Computed values

| crystal | case | functional | remark | lower limit of log10 of the uptake rate on Mo(110) over that on SiO2 (150 °C) | lower limit of log10 of the uptake rate on Mo(110) over that on SiO2 (250 °C) | lower limit of log10 of the uptake rate on Mo(110) over that on SiO2 (350 °C) | upper limit of log10 of the uptake rate on Mo(110) over that on SiO2 (150 °C) | upper limit of log10 of the uptake rate on Mo(110) over that on SiO2 (250 °C) | upper limit of log10 of the uptake rate on Mo(110) over that on SiO2 (350 °C) |
|---|---|---|---|---|---|---|---|---|---|
| pristine Mo(110) compared to a-SiO2 with a surface OH density of 4.1 per nm² | initial uptake of HfCl4 after the inhibitor butanal (100 Pa; a full layer wherever it stays), precursor at 10 Pa | transition-state theory on rev-vdW-DF2//r2SCAN+rVV10 (no better than guessing on published processes) | this method missed its lab check on sticking probabilities; first steps on ideal surfaces, not a film's selectivity; one patch of a glass that a learned potential made; the limits are for a further step that takes 1 s or no time; the slab has a lower form; this approach missed its lab check on selectivity; uptake on Mo(110) may be too high | -23.9 | -22.1 | -20.6 | -11.6 | -9.8 | -8.1 |